First-principles data

With GGA-PBE, we obtain for O5 V1 W1 (No. 129) a site magnetic moment (max.) of 0.56 μB, a volume magnetization μ<sub>0M</sub> of 0.00 T and an energy by which FM order is favored over the best competing order of -50 meV per magnetic atom.

Calculations on Gd1 Ni1 Pb1 (No. 62) with r²SCAN yield a volume per atom of 21.5 Å³/atom.

With r2SCAN+rVV10, we obtain for I3 Rb1 Yb1 (No. 62) a volume per atom of 40.3 Å³/atom.

Calculations on Ba5 F8 H1 P1 (No. 99) with derived from G0W0 from HSE06 yield a one-shot GW bandgap correction ΔE<sub>g</sub> on top of HSE06 of 1.23 eV.